Ga1 N1 Y3 (#221) / r²SCAN / elastic stiffness constant C$_{11}$: 202 GPa / elastic stiffness constant C$_{12}$: 41.1 GPa / elastic stiffness constant C$_{44}$: 65.9 GPa
La4GaTe3 (P2/c) / r²SCAN+rVV10 / elastic stiffness constant C$_{11}$: 94.0 GPa / elastic stiffness constant C$_{12}$: 29.1 GPa / elastic stiffness constant C$_{13}$: 44.3 GPa / elastic stiffness constant C$_{22}$: 92.6 GPa / elastic stiffness constant C$_{23}$: 43.0 GPa / elastic stiffness constant C$_{33}$: 77.7 GPa
Ag1 Al6 Zn5 (#65) / r²SCAN / elastic stiffness constant C$_{11}$: 173 GPa / elastic stiffness constant C$_{12}$: 50.9 GPa / elastic stiffness constant C$_{13}$: 49.2 GPa / elastic stiffness constant C$_{22}$: 172 GPa / elastic stiffness constant C$_{23}$: 49.9 GPa / elastic stiffness constant C$_{33}$: 167 GPa
Sr16Ru15O48 (P-1) / r²SCAN / elastic stiffness constant C$_{24}$: 2.2 GPa / elastic stiffness constant C$_{25}$: -3.6 GPa / elastic stiffness constant C$_{26}$: -0.5 GPa / elastic stiffness constant C$_{34}$: 1.7 GPa / elastic stiffness constant C$_{35}$: -2.1 GPa / elastic stiffness constant C$_{36}$: 9.6 GPa
Mg1 P1 Rh1 (#189) / r²SCAN / elastic stiffness constant C$_{11}$: 272 GPa / elastic stiffness constant C$_{12}$: 93.6 GPa / elastic stiffness constant C$_{13}$: 95.0 GPa / elastic stiffness constant C$_{33}$: 245 GPa / elastic stiffness constant C$_{44}$: 51.4 GPa
La1 O6 Te1 Ti1 (#149) / r²SCAN / elastic stiffness constant C$_{11}$: 245 GPa / elastic stiffness constant C$_{12}$: 133 GPa / elastic stiffness constant C$_{13}$: 87.4 GPa / elastic stiffness constant C$_{33}$: 158 GPa / elastic stiffness constant C$_{44}$: 56.8 GPa / elastic stiffness constant C$_{15}$: 23.0 GPa
C$_{12}$H$_8$Ag$_2$N$_4$ (#15) / r²SCAN+rVV10 / elastic stiffness constant C$_{46}$: -1.6 GPa
Co3 Ga1 Mn2 (#65) / r²SCAN / elastic stiffness constant C$_{11}$: 309 GPa / elastic stiffness constant C$_{12}$: 44.8 GPa / elastic stiffness constant C$_{13}$: 128 GPa / elastic stiffness constant C$_{22}$: 325 GPa / elastic stiffness constant C$_{23}$: 127 GPa / elastic stiffness constant C$_{33}$: 252 GPa
Co3 Pd1 (#139) / r²SCAN / elastic stiffness constant C$_{11}$: 239 GPa / elastic stiffness constant C$_{12}$: 171 GPa / elastic stiffness constant C$_{13}$: 167 GPa / elastic stiffness constant C$_{33}$: 280 GPa / elastic stiffness constant C$_{44}$: 120 GPa / elastic stiffness constant C$_{66}$: 144 GPa
B12 In1 La1 (#225) / r²SCAN / elastic stiffness constant C$_{11}$: 393 GPa / elastic stiffness constant C$_{12}$: 33.4 GPa / elastic stiffness constant C$_{44}$: 78.7 GPa
C15H19NO (P-1) / r²SCAN+rVV10 / elastic stiffness constant C$_{11}$: 16.6 GPa / elastic stiffness constant C$_{12}$: 4.0 GPa / elastic stiffness constant C$_{13}$: 6.3 GPa / elastic stiffness constant C$_{22}$: 24.5 GPa / elastic stiffness constant C$_{23}$: 10.5 GPa / elastic stiffness constant C$_{33}$: 21.6 GPa
Cu4 Ge1 Mg1 (#216) / r²SCAN / elastic stiffness constant C$_{11}$: 175 GPa / elastic stiffness constant C$_{12}$: 88.4 GPa / elastic stiffness constant C$_{44}$: 63.5 GPa
Ba1 Ca1 Co2 F8 (#2) / r²SCAN+U / elastic stiffness constant C$_{45}$: -6.8 GPa / elastic stiffness constant C$_{46}$: 3.2 GPa / elastic stiffness constant C$_{56}$: -11.0 GPa
Rh6 Ti1 Zn5 (#65) / r²SCAN / elastic stiffness constant C$_{11}$: 325 GPa / elastic stiffness constant C$_{12}$: 114 GPa / elastic stiffness constant C$_{13}$: 161 GPa / elastic stiffness constant C$_{22}$: 329 GPa / elastic stiffness constant C$_{23}$: 160 GPa / elastic stiffness constant C$_{33}$: 280 GPa
sarcopside-type Ni$_3$(PO$_4$)$_2$ (#14) / r²SCAN+U / elastic stiffness constant C$_{11}$: 181 GPa / elastic stiffness constant C$_{12}$: 67.4 GPa / elastic stiffness constant C$_{13}$: 81.7 GPa / elastic stiffness constant C$_{22}$: 237 GPa / elastic stiffness constant C$_{23}$: 79.8 GPa / elastic stiffness constant C$_{33}$: 185 GPa
Co1 Rh1 (#187) / r²SCAN / elastic stiffness constant C$_{11}$: 400 GPa / elastic stiffness constant C$_{12}$: 170 GPa / elastic stiffness constant C$_{13}$: 150 GPa / elastic stiffness constant C$_{33}$: 444 GPa / elastic stiffness constant C$_{44}$: 98.9 GPa
Li5 O5 Sb1 (#12) / r²SCAN / elastic stiffness constant C$_{44}$: 58.5 GPa / elastic stiffness constant C$_{55}$: 56.0 GPa / elastic stiffness constant C$_{66}$: 91.1 GPa / elastic stiffness constant C$_{15}$: 3.1 GPa / elastic stiffness constant C$_{25}$: 15.1 GPa / elastic stiffness constant C$_{35}$: -10.2 GPa
Nb1 Ni1 Pt2 (#59) / r²SCAN / elastic stiffness constant C$_{11}$: 418 GPa / elastic stiffness constant C$_{12}$: 153 GPa / elastic stiffness constant C$_{13}$: 205 GPa / elastic stiffness constant C$_{22}$: 469 GPa / elastic stiffness constant C$_{23}$: 162 GPa / elastic stiffness constant C$_{33}$: 402 GPa
In2 Ti1 Zr9 (#123) / r²SCAN / elastic stiffness constant C$_{11}$: 136 GPa / elastic stiffness constant C$_{12}$: 82.7 GPa / elastic stiffness constant C$_{13}$: 77.0 GPa / elastic stiffness constant C$_{33}$: 144 GPa / elastic stiffness constant C$_{44}$: 66.3 GPa / elastic stiffness constant C$_{66}$: 71.5 GPa
Al2 Pd3 Ti4 (#12) / r²SCAN / elastic stiffness constant C$_{11}$: 250 GPa / elastic stiffness constant C$_{12}$: 89.0 GPa / elastic stiffness constant C$_{13}$: 104 GPa / elastic stiffness constant C$_{22}$: 195 GPa / elastic stiffness constant C$_{23}$: 130 GPa / elastic stiffness constant C$_{33}$: 192 GPa
La3 N6 V2 (#139) / r²SCAN / elastic stiffness constant C$_{11}$: 268 GPa / elastic stiffness constant C$_{12}$: 151 GPa / elastic stiffness constant C$_{13}$: 88.6 GPa / elastic stiffness constant C$_{33}$: 283 GPa / elastic stiffness constant C$_{44}$: 74.1 GPa / elastic stiffness constant C$_{66}$: 150 GPa
Cr1 Rh1 Te4 (#10) / r²SCAN+rVV10 / elastic stiffness constant C$_{11}$: 50.8 GPa / elastic stiffness constant C$_{12}$: 35.4 GPa / elastic stiffness constant C$_{13}$: 34.9 GPa / elastic stiffness constant C$_{22}$: 97.6 GPa / elastic stiffness constant C$_{23}$: 38.4 GPa / elastic stiffness constant C$_{33}$: 86.3 GPa
Sr2As2O7 (C2/m) / r²SCAN / elastic stiffness constant C$_{46}$: 22.9 GPa
La6Si2Te3Se (C2/m) / r²SCAN+rVV10 / elastic stiffness constant C$_{11}$: 139 GPa / elastic stiffness constant C$_{12}$: 19.9 GPa / elastic stiffness constant C$_{13}$: 25.8 GPa / elastic stiffness constant C$_{22}$: 105 GPa / elastic stiffness constant C$_{23}$: 59.0 GPa / elastic stiffness constant C$_{33}$: 98.5 GPa
Be2 La2 O5 (#15) / r²SCAN / elastic stiffness constant C$_{44}$: 75.0 GPa / elastic stiffness constant C$_{55}$: 89.6 GPa / elastic stiffness constant C$_{66}$: 73.2 GPa / elastic stiffness constant C$_{15}$: -40.4 GPa / elastic stiffness constant C$_{25}$: -16.4 GPa / elastic stiffness constant C$_{35}$: -9.4 GPa
Ba3 Si23 (#223) / r²SCAN / elastic stiffness constant C$_{11}$: 156 GPa / elastic stiffness constant C$_{12}$: 48.6 GPa / elastic stiffness constant C$_{44}$: 52.7 GPa
In2 Rh1 S4 (#74) / r²SCAN / elastic stiffness constant C$_{11}$: 122 GPa / elastic stiffness constant C$_{12}$: 49.6 GPa / elastic stiffness constant C$_{13}$: 60.1 GPa / elastic stiffness constant C$_{22}$: 122 GPa / elastic stiffness constant C$_{23}$: 64.4 GPa / elastic stiffness constant C$_{33}$: 92.8 GPa
Cr1 Ta4 (#87) / r²SCAN / elastic stiffness constant C$_{16}$: 11.3 GPa
Na1 O6 Os1 Sr2 (#14) / r²SCAN / elastic stiffness constant C$_{46}$: 3.7 GPa
Au3 Cu1 La4 (#25) / r²SCAN / elastic stiffness constant C$_{44}$: 26.4 GPa / elastic stiffness constant C$_{55}$: 4.4 GPa / elastic stiffness constant C$_{66}$: 26.3 GPa
SrThBr6 (Pmma) / r²SCAN+rVV10 / elastic stiffness constant C$_{11}$: 69.7 GPa / elastic stiffness constant C$_{12}$: 26.2 GPa / elastic stiffness constant C$_{13}$: 12.2 GPa / elastic stiffness constant C$_{22}$: 58.1 GPa / elastic stiffness constant C$_{23}$: 23.2 GPa / elastic stiffness constant C$_{33}$: 31.3 GPa
Ag2 F8 Ir1 (#12) / r²SCAN+rVV10 / elastic stiffness constant C$_{44}$: 3.6 GPa / elastic stiffness constant C$_{55}$: 4.2 GPa / elastic stiffness constant C$_{66}$: 0.8 GPa / elastic stiffness constant C$_{15}$: 4.5 GPa / elastic stiffness constant C$_{25}$: -0.3 GPa / elastic stiffness constant C$_{35}$: 11.2 GPa